First-principles data

| compound | case | functional | remark | result |
|---|---|---|---|---|
| atomic N on Br/Si(100)-(2×1) with a single Br bonded to every dimer atom | coverage 0.85 per nm² | rev-vdW-DF2//r²SCAN+rVV10 | not checked against measurements; distant slab atoms move, so it may depend on the cell's size; a bond of the surface opens | adsorption energy (negative if bound) -4.93 eV; ΔE_ads relative to ½ N2(g) 0.23 eV |
| SiH2I2 adsorbed on the CH3CH(CH3)O-precovered, Si-terminated C54-TiSi2(111) surface (4.4 CH3CH(CH3)O/nm²) | 1.36 nm² cell | rev-vdW-DF2 | this method missed its lab check on clean surfaces; the surface itself rearranges; the layer rearranges into a lower form than its reference; an adsorbed state may be short-lived; the search may have missed a lower arrangement of the layer | adsorption energy E_ads (negative = bound) -0.34 eV |
| O3 adsorbed on Ru(0001) precovered with 1.3 dmpd per nm² | 1.59 nm² cell, dmpd: 2,4-dimethylpentadienyl | rev-vdW-DF2 | this method missed its lab check on clean surfaces; includes a transfer of charge that depends on the cell, and is probably overstated; an adsorbed state may be short-lived; only a state on top of the layer, and a chemisorbed one may have been missed; it may split as it lands | adsorption energy E_ads (negative = bound) -0.91 eV |
| TaCl5 adsorbed on bare monoclinic HfO2(001) | coverage 0.95 per nm², intact | ωB97M-V//r²SCAN+rVV10 | not checked against measurements; the surface is metastable, as it has a lower form; at best metastable, as a reacted form is lower in r2SCAN+rVV10 | adsorption energy (negative if bound) -3.71 eV |
| SiMe3Cl adsorbed on AlN(10-10), with one OH on each top Al and one H on each top N | coverage 1.08 per nm², intact | RPBE-D3//r²SCAN+rVV10 | not checked against measurements; the surface is metastable, as it has a lower form | adsorption energy (negative if bound) -0.43 eV |
| RhCp(CO)2 adsorbed on Rh(211) precovered with 7.9 O per nm² | 1.78 nm² cell | optB88-vdW//rev-vdW-DF2 | the same calculation in rev-vdW-DF2 missed its lab check on clean surfaces; the layer rearranges into a higher form than its reference, and a lower one may exist; an adsorbate's ring lies on the surface, and has nearly left its metal | adsorption energy E_ads (negative = bound) -2.01 eV |
| WF6 on Ge(100)-(2×1) bearing a SH–H pair on every dimer in the same-side (non-alternating) arrangement along the row | coverage 0.78 per nm², intact | HSE06-D3//r²SCAN+rVV10 | not checked against measurements; the gap nearly closes, so it's sensitive to the cell and method | adsorption energy (negative if bound) -0.40 eV |
| SiH3CH3 adsorbed on Si-terminated IrSi(011) (axes b < a < c) precovered with 2.5 CH2CHCH2 per nm² | 1.57 nm² cell | r²SCAN+rVV10//rev-vdW-DF2 | the same calculation in rev-vdW-DF2 missed its lab check on clean surfaces | adsorption energy E_ads (negative = bound) -0.31 eV |
| acetylacetone (enol) adsorbed on GaN(10-10), with one OH on each top Ga and one H on each top N | coverage 1.01 per nm², intact | r²SCAN+rVV10 | not checked against measurements | adsorption energy (negative if bound) -0.77 eV |
| SiHMe3 adsorbed on hydroxylated β-Ga2O3(010), with 5.8 terminal OH and 5.8 bridging OH per nm² | coverage 0.73 per nm², intact | r²SCAN+rVV10 | not checked against measurements | adsorption energy (negative if bound) -0.62 eV |
| RuO4 adsorbed on Ru/Si-terminated CsCl-type RuSi(110) precovered with 4.1 N(CH3)2 per nm² | 0.97 nm² cell | optB88-vdW//rev-vdW-DF2 | the same calculation in rev-vdW-DF2 missed its lab check on clean surfaces; the surface itself rearranges; the layer rearranges into a higher form than its reference, and a lower one may exist; an adsorbed state may be short-lived | adsorption energy E_ads (negative = bound) -4.84 eV; adsorption energy difference from the bare surface (positive if weaker) 0.41 eV |
| Al(CH3)2Cl adsorbed on Al-terminated γ-TiAl(110) precovered with 17.5 Al per nm² | 1.37 nm² cell | optB88-vdW//rev-vdW-DF2 | the same calculation in rev-vdW-DF2 missed its lab check on clean surfaces; an adsorbed state may be short-lived | adsorption energy E_ads (negative = bound) -1.19 eV; adsorption energy difference from the bare surface (positive if weaker) 0.09 eV |
| Mo(PhMe)2 adsorbed on Mo(110) precovered with 9.1 CO per nm² | 1.75 nm² cell | RPBE//rev-vdW-DF2 | the same calculation in rev-vdW-DF2 missed its lab check on clean surfaces | adsorption energy E_ads (negative = bound) 1.33 eV; adsorption energy difference from the bare surface (positive if weaker) 1.29 eV |
| O3 on Ir(111) with 1.9 hfac nm⁻² preadsorbed | 1.61 nm² cell, hfac: hexafluoroacetylacetonate | RPBE//rev-vdW-DF2 | the same calculation in rev-vdW-DF2 missed its lab check on clean surfaces; the layer rearranges into a higher form than its reference, and a lower one may exist; an adsorbed state may be short-lived; it may split as it lands | adsorption energy E_ads (negative = bound) -1.08 eV |
| CH4 adsorbate on tetragonal WSi2(112) (Si termination) precovered with CH3 at 4.8 nm⁻² | 1.24 nm² cell | optB88-vdW//rev-vdW-DF2 | the same calculation in rev-vdW-DF2 missed its lab check on clean surfaces | adsorption energy E_ads (negative = bound) -0.18 eV; adsorption energy difference from the bare surface (positive if weaker) 0.01 eV |
| MgCp2 adsorbed on bare GaAs(110) | coverage 0.74 per nm², intact | r²SCAN+rVV10 | this method missed its lab check; partly dissociated, with a bond stretched by over 18% | adsorption energy (negative if bound) -0.99 eV |
| MoO2Cl2 adsorbed on bare rutile GeO2(110) | coverage 0.93 per nm², intact | ωB97M-V//r²SCAN+rVV10 | not checked against measurements; depends on the slab's thickness | adsorption energy (negative if bound) -1.60 eV |
| SiH4 adsorbate on tetragonal MoSi2(112) (Si termination) precovered with (CH3)3CN at 2.4 nm⁻² | 1.65 nm² cell | RPBE//rev-vdW-DF2 | the same calculation in rev-vdW-DF2 missed its lab check on clean surfaces | adsorption energy E_ads (negative = bound) 0.17 eV |
| SF4 adsorbed on bare monoclinic ZrO2(-111) | coverage 0.75 per nm², intact | HSE06-D3//r²SCAN+rVV10 | not checked against measurements; at best metastable, as a reacted form is lower in r2SCAN+rVV10 | adsorption energy (negative if bound) -0.76 eV |
| cyclo[CH2CH2CH2CH2CH2] adsorbed on Al/Cu-terminated θ-CuAl2(101) | - | RPBE//rev-vdW-DF2 | the same calculation in rev-vdW-DF2 missed its lab check | adsorption energy E_ads (negative = bound) 0.19 eV; reaction energy of formation from gaseous CH4 and gaseous H2 4.30 eV |
| HNMe2 adsorbed on graphite(0001) | coverage 0.77 per nm², intact | rev-vdW-DF2//r²SCAN+rVV10 | - | adsorption energy (negative if bound) -0.32 eV |
| hexafluorobutadiene adsorbed on α-cristobalite SiO2(101) with 4.9 F per nm² | coverage 0.61 per nm², intact | RPBE-D3//r²SCAN+rVV10 | not checked against measurements | adsorption energy (negative if bound) -0.29 eV |
| InMe3 adsorbed on hydroxylated MgO(111), with 13.1 bridging OH per nm² | coverage 1.09 per nm², intact | ωB97M-V//r²SCAN+rVV10 | not checked against measurements | adsorption energy (negative if bound) -1.16 eV |
| W(CO)6 on hydroxyl-covered wurtzite ZnO(0001), bridging OH density 5.6 nm⁻² | coverage 0.92 per nm², intact | HSE06-D3//r²SCAN+rVV10 | not checked against measurements; the slab has an unscreened polarization field; a bond of the surface opens | adsorption energy (negative if bound) -1.63 eV |
| HNMe2 + clean RuO2(110) adsorption system | coverage 0.85 per nm², intact | r²SCAN+rVV10 | this method missed its lab check; the slab's magnetism is unchecked; the slab's magnetism is probably much exaggerated | adsorption energy (negative if bound) -2.37 eV |
| Al(C2H5)2(EtCp) adsorbed on Al-terminated NiAl(100) | - | optB88-vdW//rev-vdW-DF2 | the same calculation in rev-vdW-DF2 missed its lab check; an adsorbate's ring lies on the surface, and has nearly left its metal; some starts fell apart, so it may be short-lived | adsorption energy E_ads (negative = bound) -3.00 eV; formation energy relative to Al(s), CH4(g) and H2(g) 6.50 eV |
| ZnEt2 adsorbed on bare tetragonal SrTiO3(001), SrO-ended | coverage 0.83 per nm², intact | rev-vdW-DF2//r²SCAN+rVV10 | not checked against measurements; the real surface's reconstruction is left out | adsorption energy (negative if bound) -1.19 eV |
| AlCl* on Al/Rh-terminated RhAl(110) precovered with 5.9 Cl*/nm² | 1.01 nm² cell | r²SCAN+rVV10//rev-vdW-DF2 | the same calculation in rev-vdW-DF2 missed its lab check on clean surfaces; an adsorbed state may be short-lived | adsorption energy E_ads (negative = bound) -2.82 eV; adsorption energy difference from the bare surface (positive if weaker) 0.74 eV |
| SiH3(NMe2) adsorbed on β-Si3N4(0001) with 6.0 Si-H and 6.0 NH per nm² | coverage 0.67 per nm², intact | HSE06-D3//r²SCAN+rVV10 | not checked against measurements | adsorption energy (negative if bound) -0.60 eV |
| Al(N(CH3)2)3 adsorbed on Al-terminated RuAl(100) precovered with 1.9 chd per nm² | 1.61 nm² cell, chd: 1,3-cyclohexadiene | optB88-vdW//rev-vdW-DF2 | the same calculation in rev-vdW-DF2 missed its lab check on clean surfaces | adsorption energy E_ads (negative = bound) -1.59 eV; adsorption energy difference from the bare surface (positive if weaker) 1.47 eV |
| W(NtBu)2(NMe2)2 adsorbed on bare Ta(110) | coverage 0.81 per nm², intact | r²SCAN+rVV10 | this method missed its lab check; at best metastable, as a reacted form is lower in r2SCAN+rVV10 | adsorption energy (negative if bound) -5.20 eV |
| BCl3 on clean NiO(100) | coverage 0.73 per nm², intact | r²SCAN+rVV10 | not checked against measurements; no Hubbard U | adsorption energy (negative if bound) -2.39 eV |